According to HSE06 on r²SCAN+rVV10 geometries, antipolar orthorhombic (Pbca) ZrO2 with Sc on 6.25% of the cation sites and Ta on 6.25% of the cation sites (stress-free, one quasi-random Zr28Sc2Ta2O64 cell) (remark: not checked against measurements) has a calculated bandgap (counting any defect levels) of 5.24 eV.
At the HSE06 on r²SCAN+rVV10 geometries level, polar orthorhombic (Pca21) Hf0.5Zr0.5O2 with Mg on 3.12% of the cation sites and compensating vacancies on 1.56% of the O sites ((111) film at +2% biaxial strain, one quasi-random Zr16Hf15MgO63 cell, uniform polarization reversal with the polar and spacer layers swapping roles) (remark: another path to the same state is lower) shows a calculated bandgap (at the transition state) of 5.50 eV.
According to HSE06 on r²SCAN+rVV10 geometries, polar orthorhombic (Pca21) HfO2 with Al on 12.5% of the cation sites and compensating vacancies on 3.12% of the O sites, with the dopants filling adjacent cation planes in turn, normal to the polar phase's b axis (stress-free, Hf28Al4O62 cell, uniform polarization reversal through the tetragonal structure) (remark: the tetragonal structure is distorted) has a calculated bandgap (at the transition state) of 5.41 eV.
According to HSE06 on r²SCAN+rVV10 geometries, polar orthorhombic ZrO2 whose cation sites are 12.5% Al and 6.25% Ti, with 3.12% of the O sites vacant to compensate (stress-free, one quasi-random Zr26Al4Ti2O62 cell, lowest unconstrained path found for polarization reversal in 32 formula units) has a calculated bandgap (at the transition state) of 4.68 eV.
At the DFT (r2SCAN) level, (Al, Ta) co-doped monoclinic ZrO2 (P21/c) with 3.12% Al and 3.12% Ta on the cation sites (stress-free, one quasi-random Zr30AlTaO64 cell) (remark: not checked against measurements) shows a calculated bandgap (counting any defect levels) of 4.02 eV.
According to HSE06 on r²SCAN+rVV10 geometries, polar o-ZrO2 with 6.25% of the cations replaced by Ce (clamped to the polar phase's (111) plane at -1% biaxial strain, in its own lowest orientation, one quasi-random Zr30Ce2O64 cell) (remark: not checked against measurements) has a calculated bandgap (counting any defect levels) of 4.02 eV.
At the hybrid DFT (HSE06) level, polar orthorhombic (Pca21) ZrO2 with Ca on 3.12% of the cation sites and Nb on 6.25% of the cation sites (stress-free, one quasi-random Zr29Nb2CaO64 cell) (remark: not checked against measurements) shows a calculated bandgap (counting any defect levels) of 4.77 eV.
At the HSE06 on r²SCAN+rVV10 geometries level, wurtzite Al0.67Sc0.33N containing 8.33 at.% gallium relative to total cations ((0001) film at -3% biaxial strain, one quasi-random Al28Sc16Ga4N48 cell) (remark: this method missed its lab check) shows a calculated bandgap (counting any defect levels) of 4.82 eV.